With DFT (r2SCAN), we obtain for interstitial F near the interface of amorphous Al2O3 on amorphous InGaZn4O7 (3.7 Å into the amorphous Al2O3 from interface 1, bonded to 1 Al at charge +1, bonded to 2 Al at charge -1) (remark: one site in one model; one charge is only metastable; the glass itself may hold the carrier; includes a wider rearrangement of the stack; involves a charge at which the stack's own anions bond to each other; the defect moves or rebonds away from this site; its depth differs with its charge; the same calculation in HSE06 missed its lab check) a Fermi level above the amorphous InGaZn₄O₇ VBM at which charge states +1 and -1 have equal formation energy of -0.02 eV.